According to DFT (r2SCAN), ZrO2:Lu (Pca2₁, 6.25% cation-site substitution, 1.56% of O sites vacant for charge balance) (ε = -2% (biaxial), (111) film, Zr30Lu2O63 SQS supercell, uniform P reversal, oxygen moving across the cation planes via a Pbcm structure) (remark: the same calculation in r2SCAN+rVV10 missed its lab check; real films switch at far lower fields) has an intrinsic Ec from the steepest slope of the path (forward) of 15.1 MV/cm and an intrinsic coercive field from max. dE/dP along the path, backward switching of 13.9 MV/cm.

At the LAK on r2SCAN geometries level, an O atom (bonded to 2 Ga and 1 Zn; 2.69 Å from the defect) at interstitial H (charge +1; as a hydroxyl; nearest metals Ga at 2.4 Å, Ga at 2.5 Å, Ga at 2.9 Å, Ga at 3.0 Å and Ga at 3.0 Å) in Ga-Zn-O in the amorphous phase (Ga:Zn at. ratio 5:1) (remark: such values missed their lab check; a learned potential made the glass) shows a ¹⁷O quadrupolar coupling constant C_Q of 4.99 MHz.

According to DFT (r2SCAN), an O atom (bonded to 1 In and 3 Zn; 3.45 Å from the defect) at an O vacancy (charge 0; the missing O was bonded to 3 In and 1 Zn; nearest metals In at 2.1 Å, In at 2.1 Å, Zn at 2.6 Å, In at 2.9 Å and Zn at 3.7 Å) in a-In–Ga–Zn–O with cation ratio In:Ga:Zn = 10:1:1 (remark: such values missed their lab check; a learned potential made the glass) has a ¹⁷O quadrupolar coupling constant C_Q of -2.27 MHz and an electric field gradient asymmetry parameter of 0.58.

At the r2SCAN+rVV10 level, Ni_2 on clean TiC(100) (lowest in energy among the flat-lying isomers) shows a minimum Ni-Ni interatomic distance in the cluster of 2.33 Å, a d_min(C_surf) of 1.76 Å, a Q_Bader of the cluster of -0.05 e, a μ_spin(cluster), Hirshfeld of 0.4 μB and an energy to detach the cluster from the support with its shape held frozen (positive if bound) of 5.22 eV.

According to optB88-vdW//rev-vdW-DF2, the reaction [CH3][N]1[SiH]2[N]([CH3])[C]12[CH3]* → cyclo[C(CH3)(NCH3)N(CH3)SiH]* on Ni/Si-terminated NiSi(010) (axes b < a < c) (remark: the same calculation in rev-vdW-DF2 missed its lab check; it probably has a faster way to split; further bonds break past the saddle; the top lies below the separated reactants or products) has a transition-state level on the energy profile, with the gas-phase reactant as zero of -2.86 eV.

According to PBEsol on HSE06 geometries, a vacancy–tungsten defect pair (VO–WHf) in monoclinic HfO2 (charge -2, spin 1, on the O site with 3 Hf at a mean 2.08 Å, about C1 symmetry, nucleus: O with 2 Hf at 2.03 to 2.14 Å and 1 W at 2.06 Å, 2.06 Å from the atom with the most spin) (remark: the ground state is unsure) has an isotropic ¹⁷O HFCC of 1.18 MHz, a ¹⁷O anisotropic HFCC A_aniso (A∥ = A_iso + 2A_aniso) of 3.24 MHz, an eQV_zz/h at the ¹⁷O nucleus of -2.09 MHz and a net spin within the atom's Voronoi cell of 0.126 electrons.

According to PBEsol (partly with r2SCAN force constants) + T-matrix and Boltzmann transport, a platinum substitutional on gallium (PtGa) in GaAs (q = +1, n_def = 1 × 10²⁰ cm⁻³, no scattering by free carriers) (remark: the same calculation in r2SCAN missed its lab check on dopants that give free carriers; the defect's scattering is probably a little low; rough, as its electronic state depends on the k-points; the force constants are rough; sensitive to a small gap between the defect's levels) has a relative decrease in lattice thermal conductivity κL at 300 K of 64 % and an increase in inverse thermal conductivity at 300 K of 49 m K/kW.

According to rev-vdW-DF2//r2SCAN+rVV10, the reaction Hf(tfac)2* + 2 F* → Hf vacancy + HfF2(tfac)2(g) (tfac = trifluoroacetylacetonate) at a top Hf atom (originally bonded to 6 F; already out on the surface, 6.3 Å from its lattice site) on fluorinated (-111)-oriented slab of monoclinic HfO2 with 18.3 × 10¹⁴ fluorine atoms per cm² (reconstructed surface, 1.31 nm² cell) (remark: not checked against measurements; crowded by its periodic images; the surface has many rebuilt forms, and lower ones may exist; the surface is metastable, as it has a lower form) has an energy change on desorption of the etch product of 2.93 eV.

According to HSE06 ΔSCF on r2SCAN+rVV10 geometries, a Hf atom (bonded to 4 Cl, and to C of the surface) of intact adsorbed HfCl4 on bare diamond(100), with symmetric dimers (2×1) (adsorption density 0.99 nm⁻²) (remark: its lab check passed, but had no case like this; a lower magnetic state wasn't used; its calibration, in a metal, may not carry over; less sure, as electrons probably drifted into a level that the hole pulls down; less sure for a transition metal in a compound) has an EB(Hf 4f7/2) (adsorbate-free surface E_vac = 0, calibrated to one experimental line) of 22.55 eV.

At the DFT (r2SCAN) level, an O atom (neighbours Ga at 1.82 Å (which has 4 O), Ga at 1.92 Å (5 O), Ga at 1.94 Å (4 O); 2.7 Å from the defect) at an O vacancy (charge 0; the missing O was bonded to 2 Ga and 1 Zn; nearest metals Zn at 1.5 Å, Ga at 1.6 Å, Ga at 1.8 Å, Ga at 3.1 Å and Ga at 3.3 Å) in amorphous Ga-Zn oxide (Ga:Zn = 2:1) (remark: such values missed their lab check; a learned potential made the glass) shows a ¹⁷O quadrupolar coupling constant C_Q of 4.65 MHz and an electric field gradient asymmetry parameter of 0.71.

According to HISS, the fluorine interstitial (F_{i}) in cubic In2O3 (total magnetization (μB): 1 for q = 0, 0 for q = -1) (remark: from an extrapolated curve; such values missed their lab check) has a Franck–Condon shift dFC in charge state 0, from the geometry of charge state -1 of 1.57 eV.

According to DFT (r2SCAN), an O vacancy holding two H (charge 0) in In-Ga-O in the amorphous phase (In:Ga at. ratio 3:1) (remark: not checked against measurements; a learned potential made the glass; with the core hole its sign may differ) has an initial-state O 1s ⟨EB(with defect) − EB(without defect)⟩ over the same O atoms within 4 Å of the defect (average of 8 sites) of 0.02 eV, an initial-state O 1s ⟨EB(with defect) − EB(without defect)⟩ over the same O atoms within 4 Å of the defect (minimum of 8 sites) of -0.02 eV, an initial-state O 1s core-electron binding energy shift (ΔCEBE) from the same atoms in the defect-free host, averaged over O within 4 Å of the defect, maximum of 8 sites sampled of 0.07 eV and a site-to-site 1σ variation in the initial-state O 1s CLS for 8 sites, each an average over O within 4 Å of the defect, relative to the same atoms without the defect of 0.03 eV.

According to r2SCAN+rVV10, the removal of one surface atom as RhI3(g) on I adsorbed on clean Rh(100), coverage 3.5 nm⁻² (surface area of 1.15 nm² per cell) (remark: not checked against measurements; an upper bound; its electronic state is in doubt; r2SCAN+rVV10's magnetism here may be an artefact) has a ΔE_removal at the most favorable site found, with any ligands drawn from the surface of 10.63 eV.

According to DFT-PBEsol, the band of the Si-O stretch of OH bonded to Si (mixed with the motion of the slab's own bonds; bend of OH bonded to Si; the higher in wavenumber of 2 such; 2 modes per cell) at the reacting site after the step O-HfBr3* + H2O → O-HfBr2(OH)* + HBr (earlier: HfBr4 binds at O-H and loses Br as HBr) on α-cristobalite SiO2(101) with 4.9 single silanols per nm² (1.6 nm² cell) (remark: such values missed their lab check in r2SCAN+rVV10; the product may have lower forms) has a harmonic vibrational frequency (intensity-weighted average) of 945 cm⁻¹.

At the PBEsol on HSE06 geometries level, a zinc–scandium defect pair (ZnGa–ScGa) in GaN (charge 0, spin 1/2, about Cs symmetry, nucleus: N with 2 Ga at 1.91 Å, 1 Zn at 1.97 Å and 1 Sc at 2.06 Å, 3.25 Å from the atom with the most spin) shows an isotropic hyperfine parameter A_iso of ¹⁴N of 1.57 MHz, a ¹⁴N anisotropic hyperfine constant b (A∥ = a + 2b) of 3.23 MHz, an e²Qq/h (¹⁴N) of -1.35 MHz and a net spin within the atom's Voronoi cell of 0.065 electrons.

According to LAK on r2SCAN geometries, a Ga atom (bonded to 5 O at 1.89 to 2.07 Å) in amorphous In-Ga-Zn oxide (In:Ga:Zn = 3:2:1) (defect-free, quenched sample 8) (remark: such values missed their lab check; a learned potential made the glass) has a ⁷¹Ga quadrupole coupling constant (C_Q) of 6.5 MHz.

According to hybrid DFT (HSE06), a fluorine–antimony defect pair (F_{i}–Sb_{Ge}) in Ge (minimum-energy configuration at every charge state) has a principal value of the isotropic elastic dipole tensor, P, for q = 0 (positive = expansive) of 7.4 eV.

According to ωB97M-V/C-PCM//B3LYP-D4, the wet-etch step in which aqueous OH⁻ and N(CH3)4⁺ together break the Si-Ge bond of the SiGe model Si(OH)3-GeH3 (with 3 extra water molecules treated explicitly, 1 mol L⁻¹ preassembled etchant, via an associative pathway) (remark: this method missed its lab check; the change with temperature is unreliable; ωB97M-V's barriers for Ge and SiGe are far above those from measured etch rates) has a log10 of the Eyring rate constant per bond (s⁻¹) at 80 °C and 1 M preassociated etchant of 3.2.

According to r2SCAN molecular dynamics, a recoil event initiated on the gallium sublattice of ordered In0.5Ga0.5As (CuAu-ordered zinc blende, PKA bonded to 4 As, 144-atom supercell, 0 K, recoil along [0.33 -1 -0.5], 25° from the nearest bond direction, impact parameter 1.0 Å to the As atom 2.3 Å ahead) (remark: not checked against measurements; the damage lies in a narrow window, as a stronger kick left none; from the kinematics of one head-on collision with a free atom) has a threshold H ion energy for any lasting displacement damage of 203 eV, a threshold He ion energy for any lasting displacement damage of 55.5 eV, a threshold B ion energy for any lasting displacement damage of 24.5 eV, a threshold F ion energy for any lasting displacement damage of 16.9 eV, a threshold Ar ion energy for any lasting displacement damage of 12.3 eV and a threshold As ion energy for any lasting displacement damage of 11.4 eV.

According to transition-state theory on HSE06-D3(BJ)//r2SCAN+rVV10, the reaction C2H5* → H* + C2H4(g) (β-hydride elimination; the group's β H atom goes to a surface Al atom that is two bonds from its site) at two neighbouring top atoms (Al-C2H5 and Al-H) on otherwise H-covered AlN(0001) (H on three top atoms in four, 1.00 nm² cell) (remark: not checked against measurements; the products lie above the transition state) has a log10[k(1100 °C)/s⁻¹] of 10.1, a log10[k(1350 °C)/s⁻¹] of 10.6 and a log10[k(1600 °C)/s⁻¹] of 11.0.

According to r2SCAN on HSE06 geometries, a nitrogen–gallium defect pair (NO–GaAl) in α-Al2O3 (charge 0, spin 1/2, about C1 symmetry, nucleus: Al with 5 O at 1.86 to 2.00 Å and 1 N at 1.89 Å, 1.89 Å from the atom with the most spin) (remark: the isotropic part lacks core polarization) has an isotropic ²⁷Al HFCC of -23.7 MHz and a ²⁷Al dipolar hyperfine coupling b (A∥ = a_iso + 2b) of 1.23 MHz.

According to DFT (r2SCAN), an O atom (bonded to 2 Ga and 1 Zn; 2.64 Å from the defect) at interstitial H (charge +1; as a hydroxyl; nearest metals Zn at 2.4 Å, Ga at 2.4 Å, Zn at 2.4 Å, Ga at 2.6 Å and Zn at 3.0 Å) in Ga-Zn-O in the amorphous phase (Ga:Zn at. ratio 1:1) (remark: such values missed their lab check; a learned potential made the glass) has a ¹⁷O quadrupolar coupling constant C_Q of 5.19 MHz and an electric field gradient asymmetry parameter of 0.19.

According to PW6B95-D3(BJ)//ωB97X-D3(BJ), the gas-phase reaction Ga(CH3)3 + PH3 → Ga(CH3)2(PH2) + CH4 (remark: the same calculation in ωB97M-V missed its lab check on activation energies) has an enthalpy barrier at 298 K with respect to the free reactants on the singlet potential energy surface of 103.1 kJ/mol.

At the hybrid DFT (HSE06) level, interstitial Ag in BN [F-43m] shows a nearest-neighbour Ag–N distance, charge state +2 of 1.83 Å.